DFT results

1. a-SiO2 on monolayer MoS2, model's 16 Mo atoms bonded to six S in the monolayer MoS2 in a stack: PBEsol on HSE06+D3(BJ) geometries (remark: atoms' shifts narrowly missed their lab check; one small model of the interface) mean initial-state Mo 3d binding-energy shift (relative to the mean line inside the monolayer MoS2) 0.00 eV, lowest initial-state Mo 3d binding-energy shift (relative to the mean line inside the monolayer MoS2) -0.04 eV, highest initial-state Mo 3d binding-energy shift (relative to the mean line inside the monolayer MoS2) 0.04 eV
2. interstitial O in amorphous In-Ga-Zn-O with an In:Ga:Zn atomic ratio of 5:1:3, at a site where it rests at charge 0 as a peroxide ion, with O bonded to Zn at 2.02 Å, Zn at 2.10 Å, In at 2.23 Å, and O bonded to Zn at 2.00 Å, In at 2.31 Å: HSE06 (relaxed in HSE06) (remark: a learned potential made the glass; not checked against measurements, and a related check on crystals missed; one site in one model) effective two-electron correlation energy (U_eff) -0.35 eV
3. Te-doped 3C-SiC (F-43m) with 6.25% of the Si sites substituted (3.0×10²¹ cm⁻³), neutral dopants on a regular lattice, r2SCAN cell of the dopant-free crystal, SOC off: TASK on r2SCAN geometries (remark: not checked against measurements) height of the Fermi level above the conduction band bottom in the undoped crystal with the same free-electron density and a uniform neutralising background 1.538 eV
4. clean TiN(100) surface, C atom (bonded to 3 H and Al, and to Ti of the surface) of intact adsorbed AlMe2Cl, areal coverage of 0.86 per square nanometer: RPBE ΔSCF on r2SCAN+rVV10 geometries (remark: not checked against measurements) C 1s binding energy plus the adsorbate-free surface's work function, minus the 1s binding energy of C bonded to 3 H and Al in gaseous AlMe2Cl -2.82 eV
5. amorphous-phase InGaZnO4, O atom (bonded to 2 Ga and 1 Zn; 2.68 Å from the defect) at an O vacancy (charge +2; the missing O was bonded to 2 Ga and 1 Zn; nearest metals Ga at 1.6 Å, Zn at 1.9 Å, Zn at 2.5 Å, Ga at 2.8 Å and Zn at 3.1 Å): DFT-r2SCAN (remark: not checked against measurements; a learned potential made the glass; includes a lasting rearrangement of the glass; without the cell's charged background, about 0.2 eV higher per unit of positive charge; with the core hole its sign may differ) initial-state O 1s core-level binding energy shift relative to the O average in the defect-free film 0.11 eV, initial-state O 1s core-level binding energy shift relative to the same atom in the defect-free structure 0.25 eV
6. rutile SnO2, magnesium-for-tin substitution, ground-state configuration in each charge state: HSEsol (remark: not checked against measurements) lowest eigenvalue of the elastic dipole tensor in charge state -2, with the Fermi level at the VBM (positive for lattice expansion) 0.4 eV, middle of the three eigenvalues of the elastic dipole P, charge state q = -2, Fermi level pinned at the VBM, P > 0 for expansion 0.5 eV, highest elastic dipole principal value for the defect with charge -2, Fermi level at the top of the valence band (expansion positive) 5.0 eV
7. Ru(0001), with a quarter layer of O in hcp hollows (2×2), O atom (bonded to H and C, and to Ru of the surface; donating an H bond to O) of intact adsorbed EtOH, coverage 0.99 per nm²: PBEsol ΔSCF on r2SCAN+rVV10 geometries binding energy Eb of the oxygen 1s level with respect to the Fermi energy after calibration to one experimental line 533.07 eV
8. gas-phase ion-pair formation e⁻ + AlMe(NH2)2 → AlMe(NH2)⁺ + NH2⁻ + e⁻: PBE0-D3(BJ)//ωB97X-D3(BJ) (remark: not checked against measurements) minimum energy thermochemically required for the reaction at 0 K 10.32 eV
9. splitting of SiH3N(CH3)2* into N(CH3)2* and SiH3* on the C54-TiSi2(111) surface with silicon as the outermost layer: r2SCAN+rVV10//rev-vdW-DF2 (remark: not checked against measurements) surface reaction energy ΔE, each adsorbate in its own cell -0.03 eV
10. the reaction CoH(PF3)* → Co(PF3)* + H* on Si-terminated CoSi2(111): harmonic transition-state theory on optB88-vdW//rev-vdW-DF2 (remark: the same calculation in rev-vdW-DF2 missed its lab check on barriers) log10 of the forward rate coefficient in s⁻¹ at 200 °C 11.9, log10 of the forward rate coefficient in s⁻¹ at 300 °C 12.2, log10 of the forward rate coefficient in s⁻¹ at 400 °C 12.4, common logarithm of the rate constant of the back reaction in s⁻¹ per site, at 300 °C and unit coverages 10.5
11. β-Si3N4(0001) surface with 6.0 NH2 and 6.0 NH groups per nm², N atom (in F5H5HfN3W; bonded to 3 H and Hf; donating an H bond to F, donating an H bond to N) of the adsorbed product of the step Hf-N-H* + WF6 → Hf-N-WF5* + HF (earlier: HfCl4 binds at N-H and loses Cl as HCl, then NH3 replaces the grafted group's Cl with NH2, releasing HCl (three times)), areal coverage of 0.67 per square nanometer: r2SCAN on r2SCAN+rVV10 geometries (remark: the product may have lower forms) ground-state Bader charge of N -1.31 e, Bader atomic charge q(N) in the core-hole final state, hole charge counted -1.30 e, Bader electrons gained by the adsorbate upon core-hole creation (overestimates the charge transfer) 0.19
12. α-cristobalite SiO2(101) with 4.9 F per nm², etch step (*O)3SiF + HF(g) + HF(g) → (*O)2SiF2 + *OH + HF(g) (HF breaking the Si-O back bond, with a second HF as the proton's relay), 1.63 nm² cell: HSE06-D3(BJ)//r2SCAN+rVV10 with a CCSD(T) cluster correction (remark: r2SCAN+rVV10 missed its lab check on barriers) forward barrier from the adsorbed state 1.21 eV, energy of the transition state with respect to the infinitely separated reactants 0.67 eV, reverse activation energy relative to the adsorbed products 0.75 eV
13. HfCl3(OH)3²⁻ ion in water solution, singlet with an octahedral ligand arrangement: ωB97M-V/SMD//B3LYP-D4 with 12 explicit outer waters net IAO charge on the outer-sphere waters -0.36 e
14. amorphous form of HfF4, reaction Hf* + 4 F* + Si(CH3)3(OCH3)(g) → Hf vacancy + HfF3(OCH3)(g) + SiF(CH3)3(g) at a top Hf atom (originally bonded to 6 F), simulation cell with a 1.39 nm² cross-section parallel to the surface: r2SCAN+rVV10 (remark: this method missed its lab check on which materials etch; one site of one small amorphous model) ΔE_overall per atom removed 2.81 eV
15. diamond cubic Si (space group Fd-3m), fluorine interstitial defect, ground-state configuration in each charge state: DD-r2SCAN lowest eigenvalue of the elastic dipole tensor in charge state +1, with the Fermi level at the VBM (positive for lattice expansion) 4.1 eV, middle of the three eigenvalues of the elastic dipole P, charge state q = +1, Fermi level pinned at the VBM, P > 0 for expansion 4.1 eV, highest elastic dipole principal value for the defect with charge +1, Fermi level at the top of the valence band (expansion positive) 16.7 eV
16. clean copper (111) surface, tetrakis(dimethylamido)zirconium adsorbed on a full inhibitor layer of acetic acid (bound by AcOH → C2H3O2* + ½ H2; 6.7 per nm²), less one molecule per cell,, cell footprint 1.48 nm², gas pressure set to 10 Pa: transition-state theory on r2SCAN+rVV10 (remark: not checked against measurements; with estimated vibrations) base-10 logarithm of the equilibrium fractional coverage of the intact adsorbate at 250 °C, without reactions -7.2
17. InGaZnO4 (R3m) with Zr on 6.25% of the In sites (7.7×10²⁰ cm⁻³), crystal with Ga and Zn in separate layers, periodic array of neutral dopants, at the undoped r2SCAN lattice, no spin-orbit coupling: LAK on r2SCAN geometries (remark: not checked against measurements) mean energy of the second-lowest Zr d level in the conduction band (above the valence band edge) 5.06 eV, bottom of the second-lowest Zr d level in the conduction band (above the valence band edge) 4.82 eV, top of the second-lowest Zr d level in the conduction band (above the valence band edge) 5.37 eV, filling of the second-lowest Zr d level in the conduction band 0.0 %, share on Zr of the second-lowest Zr d level in the conduction band 62 %
18. PdSn4 (space group Ccce), r2SCAN structure, axes c < a < b: r2SCAN + SOC (ρ₀λ)_a, constant mean free path 19.7 ×10⁻¹⁶ Ω m², ρλ along the b axis at constant λ 22.6 ×10⁻¹⁶ Ω m², resistivity–mean free path product for transport along c, constant-λ approximation 19.5 ×10⁻¹⁶ Ω m², resistivity scaling figure of merit ρλ (constant-λ approximation, from orientation-averaged σ) 20.5 ×10⁻¹⁶ Ω m²
19. wurtzite ZnO (space group P63mc), In on Zn's site next to a vacancy of Zn, charge +1, spin 1, about Cs symmetry, nucleus: Zn with 4 O at 1.94 to 2.00 Å, 2.0 Å from the atom with the most spin, mean of 2 alike, the lower in isotropic coupling's size of 2 such: DD-PBE0 on HSE06 geometries ⁶⁷Zn quadrupolar coupling constant CQ 16.8 MHz, Voronoi atomic spin population ρ 0.006 electrons
20. zincblende ZnTe, zirconium-for-zinc substitution: G0W0 from r2SCAN + r2SCAN+rVV10 relaxation energies (remark: spin-orbit coupling matters here, and is left out; less sure for a partly filled d or f shell; not converged with the cell's size; not checked against measurements) (2+/+) charge transition level above the VBM 0.98 eV
21. aqueous-phase complexation reaction TaO(OH)3(H2O)2 + H2NSO3⁻ + H⁺ ⇌ Ta(H2NSO3)(OH)4(H2O) + H2O, ligand, in any protonation state: sulfamate: ωB97M-V/SMD//B3LYP-D4 with 12 explicit outer waters plus a DLPNO-CCSD(T) correction found without them (remark: not checked against measurements, and ωB97M-V/SMD's mean absolute error on binding constants is 1.8 log units) log K at 25 °C -2.9
22. YCoC2 (space group Amm2), relaxed using the r2SCAN functional, a the shortest axis and c the longest: DFT-HSE06 ballistic conductance per unit area across the (001) plane 0.147 ×10¹⁵ S/m², ballistic conductance per unit area across the (100) plane 0.189 ×10¹⁵ S/m², ballistic conductance per unit area across the (010) plane 0.170 ×10¹⁵ S/m², ballistic conductance per unit area across the (110) plane 0.181 ×10¹⁵ S/m², ballistic conductance per unit area across the (101) plane 0.184 ×10¹⁵ S/m², ballistic conductance per unit area across the (011) plane 0.168 ×10¹⁵ S/m²
23. HfO2 (space group Pca21), Si migration by the interstitial mechanism, path: the lowest for long-range travel along one line, charge +4: DFT-PBEsol (remark: not checked against measurements) diffusion barrier 1.85 eV
24. reaction Mo((CH3)3CN)2(N(CH3)2)2(NH)* + H* → Mo((CH3)3CN)2(N(CH3)2)(NH)* + HN(CH3)2* on Mo/N-terminated β-Mo2N(001): rev-vdW-DF2 molybdenum-nitrogen distance in the activated complex (bond being broken) 2.44 Å, d(N–H) at the transition state for the incipient bond 1.33 Å, magnitude of the imaginary frequency at the transition state in the rigid-slab approximation 1033 1/cm, Q_ads^TS (Bader, net) -1.11 e, zero-point energy correction to the forward activation energy 0.03 eV
25. gaseous ZnMe(OEt): PBE0-D3(BJ) electric dipole moment 1.47 D, HOMO energy level -7.06 eV, calculated HOMO/LUMO gap, ΔEH-L 6.63 eV, zero-point vibrational energy 276.1 kJ/mol, entropy at 298 K and standard pressure 381 J/(mol K), harmonic ν̃ of the most intense IR band 1181 1/cm
26. NH2 on NiSi(111) with mixed Ni/Si termination, 1.16 nm² of surface per periodic cell: rev-vdW-DF2 (remark: the surface itself rearranges; at best metastable in rev-vdW-DF2) work function for an areal density of 13.8 adsorbates per nm² 2.70 eV, mean Bader charge per adsorbate at 13.8 per nm² -0.74 e
27. Ge (space group Fd-3m), intrinsic-type stacking fault on the (111) plane, at an electron carrier density ne of 10×10^20 cm^-3: HSE06 on r2SCAN geometries (remark: not checked against measurements) planar fault energy 55.1 mJ/m²
28. Al(N(CH3)2)Cl2* decomposition to Al(N(CH3)2)Cl* + Cl* over the Al/Ni-terminated (110) surface of NiAl: harmonic transition-state theory on rev-vdW-DF2 (remark: this method missed its lab check on barriers) log10 of the forward rate coefficient in s⁻¹ at 200 °C 9.1, log10 of the forward rate coefficient in s⁻¹ at 300 °C 9.8, log10 of the forward rate coefficient in s⁻¹ at 400 °C 10.3, common logarithm of the rate constant of the back reaction in s⁻¹ per site, at 300 °C and unit coverages 11.9, log10 of the reactive sticking probability at 300 °C 0.0
29. clean In-adatom InN(0001)-(2×2) surface, neutral Mg atom on In's site, cell cross-section 1.30 nm² parallel to the surface: r2SCAN+rVV10 (remark: the polar slab has an unscreened field) Bader charge of the Mg atom (in an adatom's place) 0.86 e, Bader charge of the Mg atom (in the top atomic layer (a threefold site)) 1.68 e, Bader charge of the Mg atom (in the third atomic layer) 1.70 e, Bader charge of the Mg atom (in the fifth atomic layer) 1.70 e
30. gas-phase ligand exchange Rh(acac)(cod) + AlH3 → RhH(cod) + AlH2(acac), acac: acetylacetonate, cod: 1,5-cyclooctadiene: ωB97M-V//ωB97X-D3(BJ) (remark: not checked against measurements) molar reaction enthalpy ΔrH at T = 298 K -77.7 kJ/mol, free enthalpy of reaction ΔrG at 100 °C and 1 bar -91.6 kJ/mol, free enthalpy of reaction ΔrG at 200 °C and 1 bar -95.8 kJ/mol, free enthalpy of reaction ΔrG at 300 °C and 1 bar -100.2 kJ/mol, free enthalpy of reaction ΔrG at 400 °C and 1 bar -104.6 kJ/mol
31. one phosphorus atom incorporated on the tungsten sublattice of tetragonal WSi2 at 1.2 Å below the silicon-terminated (112) face, phosphorus relaxes away from the ideal site: rev-vdW-DF2 (remark: this method missed its lab check on pure metals) reaction energy of P-for-W substitution by PH3 gas, with 3/2 H2(g) and solid W as by-products 1.45 eV, energy change on moving the impurity to this site from an equivalent site 5.1 Å below the surface -2.09 eV
32. an isolated pair of neutral N and Sc atoms, lowest electronic state found, relative to the separate atoms: scalar-relativistic PBE0 (remark: not checked against measurements) two-body interaction energy at 0.9 Å separation 34.74 eV, two-body interaction energy at 1 Å separation 18.09 eV, two-body interaction energy at 1.1 Å separation 8.572 eV, two-body interaction energy at 1.2 Å separation 2.935 eV, two-body interaction energy at 1.3 Å separation -0.489 eV, two-body interaction energy at 1.4 Å separation -2.510 eV